According to DFT-HSE06, Au2 S4 Si1 Sr1 in I222, #23 has a calculated Eg^dir of 2.29 eV, a calculated E_gap with SO coupling of 1.51 eV and a calculated minimum direct band gap with spin-orbit coupling of 2.22 eV. At the r²SCAN shifted to the HSE06 gap level, Cs2 Cu3 F12 Zr1 in R-3m, #166 shows a n(0) of 1.48, an optical permittivity ε_opt of 2.18, an index of refraction n for 589 nm light of 1.49, a birefringence Δn at long wavelengths of 0.072, a Δn at 589 nm of 0.079 and a νd of 63. According to r²SCAN+rVV10, Ba8SbP3I4 in R-3m has a volume per atom of 41.3 Å³ per atom. At the r²SCAN+U level, LiCuMn2O6 in Cm shows a per-atom electron population of the occupied Cu(3d) states of 9.1, an occupied Cu 3d band centre relative to the VBM of -3.89 eV, a per-atom electron population of the occupied Mn(3d) states of 4.8, an occupied Mn 3d band centre relative to the VBM of -3.69 eV, a per-atom electron population of the occupied O(2p) states of 4.9 and an occupied O 2p band centre relative to the VBM of -2.75 eV. According to DFT-r2SCAN, Ga2 Mg1 Y2 in P4/mbm, #127 has a CIE L* of 74, an a* coordinate in CIELAB color space of -3, a colour coordinate b* of 1 and a CIE 1976 a,b chroma of 3. According to DFT-r2SCAN, Ce1 Sc1 Si3 in Cmcm, #63 has a volume per atom of 19.3 Å³ per atom. According to r²SCAN+rVV10, As2 Ba5 in C2/c, #15 has a Ba 5d contribution to N(EF) in states per eV per Ba atom of 0.56, an As 4s contribution to N(EF) in states per eV per As atom of 0.012 and an As 4p contribution to N(EF) in states per eV per As atom of 0.074. According to r²SCAN shifted to the HSE06 gap, C3 Lu2 N6 in R32, #155 has a direct optical absorption onset E_onset at 1 μm⁻¹ of 5.00 eV, a calculated absorption onset energy minus bandgap of 0.07 eV, a direct optical absorption onset E_onset at 10 μm⁻¹ of 5.03 eV, a coefficient of direct absorption for 589 nm light of 0.00 per μm and an ideal solar cell efficiency for a 0.5 μm thick absorber with direct absorption only of 0.0 %. At the DFT-r2SCAN level, Cu3MnSe2S2 in Cmm2 shows an effective mass of electrons along the crystallographic c axis of 2.0 m_e, a me* along b of 3.2 m_e and an electron effective mass along [100] of 3.4 m_e. At the DFT-r2SCAN level, In4 Mg1 Ru1 in I4/mcm, #140 (remark: metallic, and in good metals electrons carry most of the heat) shows a B/G of 4.72, a longitudinal sound velocity vL of 3.52 km/s, a transverse wave speed cT of 1.43 km/s, an average sound velocity of 1.62 km/s, a θD of 173 K and a κph,min of 0.46 W/m-K. According to DFT-r2SCAN, Al2 Au1 Mo1 in P4/mmm, #123 has a bare conduction-electron plasma energy Ep of 4.41 eV, a lowest of the three principal unscreened plasma energies of 4.33 eV, a lowest-energy plasmon of 18.95 eV, an αs (opaque sample) of 52 %, a fraction of daylight transmitted by a 10-nm-thick film of 27 % and a hyperbolic window width of 0.00 eV. According to r²SCAN+U, F7 Mn6 O5 in C2, #5 has a single-crystal elastic constant C46 of 25.1 GPa. According to DFT-r2SCAN, Rh9 Sn2 Ta1 in P4/mmm, #123 has a C_abs/V of a small sphere in water (400–700 nm) of 9.7 μm²/μm³ and a C_abs/V of a small sphere in water (700–1350 nm) of 3.5 μm²/μm³. At the r²SCAN+rVV10 level, C16H12N8PdPtS4 in C2/m, #12 shows an energy above the ground-state hull of 377 meV atom⁻¹, a cohesive energy per atom of 4.90 eV per atom, a volumetric mass density of 2.17 g cm⁻³ and a formation energy with SOC of 0.166 eV per atom. According to r²SCAN+U shifted to the HSE06 gap, As1 Li3 Mn1 O6 in C2, #5 has a n(0) of 2.01, an optical permittivity ε_opt of 4.04, an index of refraction n for 589 nm light of 2.07, a birefringence Δn at long wavelengths of 0.175, a Δn at 589 nm of 0.203 and a νd of 22. At the DFT-r2SCAN level, CoNiPd6 in P4/mmm shows a hyperbolic window width of 0.00 eV and an average interband dielectric loss factor ε″ over the 800–2500 nm band of 44. At the DFT-r2SCAN level, hexagonal tungsten bronze-type AlF3 shows an energy offset between the first and second valence bands of 0.01 eV. According to DFT-r2SCAN, Sc2MgAu4Ga in R-3m has a B0 of 112 GPa. According to r²SCAN+U, Fe1 Ni1 O5 P1 in Pnma, #62 has a per-atom electron population of the occupied Ni(3d) states of 8.2, an occupied Ni 3d band centre relative to the VBM of -2.61 eV, a per-atom electron population of the occupied Fe(3d) states of 5.6, an occupied Fe 3d band centre relative to the VBM of -5.75 eV, a per-atom electron population of the occupied P(3p) states of 1.0 and an occupied P 3p band centre relative to the VBM of -6.02 eV. At the DFT-r2SCAN level, Ti1 W1 Zr1 in Imma, #74 shows a bare conduction-electron plasma energy Ep of 3.52 eV, a lowest of the three principal unscreened plasma energies of 3.10 eV, a lowest-energy plasmon of 10.26 eV, an αs (opaque sample) of 38 %, a fraction of daylight transmitted by a 10-nm-thick film of 14 % and a hyperbolic window width of 0.00 eV. At the DFT-HSE06 level, Ba2 Hf1 S4 in I4/mmm, #139 shows a calculated Eg^dir of 1.78 eV, a calculated E_gap with SO coupling of 1.62 eV and a calculated minimum direct band gap with spin-orbit coupling of 1.70 eV. According to DFT-r2SCAN, IrCu7Zn3 in Cm has an average volume of iridium atoms by Bader partitioning of 18.0 Å^3, an average volume of copper atoms by Bader partitioning of 12.1 Å^3 and an average volume of zinc atoms by Bader partitioning of 12.6 Å^3. According to r²SCAN+U, Ag1 Br6 K1 Pu1 in P-31c, #163 has an average volume of potassium atoms by Bader partitioning of 23.0 Å^3, an average volume of silver atoms by Bader partitioning of 20.3 Å^3, an average volume of plutonium atoms by Bader partitioning of 19.4 Å^3 and an average volume of bromine atoms by Bader partitioning of 41.7 Å^3. According to DFT-r2SCAN, BaNiCuGe in R3m has a DOS at the Fermi level of 0.42 per eV per atom.